First-principles data

At the transition-state theory on optB88-vdW//r2SCAN+rVV10 level, MoCl5 adsorbed on amorphous SiO$_{2}$ with a methylated surface, used as a model of SiOCH, having 2.8 Si-CH$_{3}$ and 1.4 OH per square nanometer (slab cell with a surface area of 1.45 nm²) (remark: not checked against measurements; one patch of a glass that a learned potential made; the slab may have a lower form) shows a Arrhenius activation energy of molecular desorption (250 °C) of 0.75 eV, a log10 of the rate constant of molecular desorption in s⁻¹ (150 °C) of 8.6, a log10 of the rate constant of molecular desorption in s⁻¹ (250 °C) of 10.3, a log10 of the rate constant of molecular desorption in s⁻¹ (350 °C) of 11.4 and a log10 of the rate constant of molecular desorption in s⁻¹ (450 °C) of 12.2.
According to transition-state theory on ωB97M-V//r2SCAN+rVV10, tetraisopropoxohafnium adsorbed on a full inhibitor layer of acetylacetone (enol) (bound by Hacac + NH2* → C5H7O2* + NH3; 3.4 per nm²) on non-crystalline Si$_{3}$N$_{4}$ with 4.3 surface NH$_{2}$ and 4.3 surface NH per square nanometer (slab cell with a surface area of 1.16 nm²) (remark: not checked against measurements; crowded by its periodic images; one patch of a glass that a learned potential made; the slab has a lower form; with estimated vibrations) has a Arrhenius activation energy of molecular desorption (250 °C) of 1.46 eV, a log10 of the rate constant of molecular desorption in s⁻¹ (150 °C) of 5.7, a log10 of the rate constant of molecular desorption in s⁻¹ (250 °C) of 9.0 and a log10 of the rate constant of molecular desorption in s⁻¹ (350 °C) of 11.3.